[PBEsol] AuInGa (F-43m, cubic), aluminum substituting for indium (AlIn), substitution level 1/8: substitution energy = -0.31 eV